Calculated properties

According to GGA-PBEsol, Ni2AgCuAl4 (Pmm2) has a computed electronic band gap of 0.00 eV.
At the HSE12s level, a (11-20)-oriented surface of Ga2Gd (#191) (8.4 Å film) shows a computed electronic band gap of 0.00 eV.
According to HSE, a slab cut parallel to the (101) plane of PdPt4Fe (about 11 Å thick, with Co for the outermost Pt) has a computed electronic band gap of 0.00 eV.
According to r2SCAN0, Cd3Hg5Be2S2Te8 (Pm) has a computed electronic band gap of 1.31 eV.